Simulation summary

Within r2SCAN molecular dynamics, one impact of a neutral 50 eV Ar atom on α-cristobalite SiO2 (101) with 4.9 Q3 silanols/nm², after 2.5 HCl/nm² was added (incident along the normal, on a line that passes 1.64 Å from O 0.3 Å below the top and 1.97 Å from H at the top, slab at 0 K, depths below the host's highest atom, negative above it) (remark: one trajectory, not a mean) is found to have a gain in potential energy (at 437.8 fs) of 16.91 eV. The recoil ejection of SiBr from the surface of Si(111), with one H on each top Si atom, then modified (H replaced by Br: 7.8 per nm²) (kick along the outward normal to the group SiBr as a whole, which has 3 Si-Si bonds to the surface and whose Si lies 2.23 Å below the highest atom, 1.15 nm² cell at 0 K, one trajectory after a recoil of 16.16 eV) was studied in r2SCAN molecular dynamics, where its gain in potential energy (at 81.03 fs) equals 8.33 eV, its gain in potential energy (at 95.47 fs) equals 9.07 eV and its gain in potential energy (at 110.36 fs) equals 9.12 eV.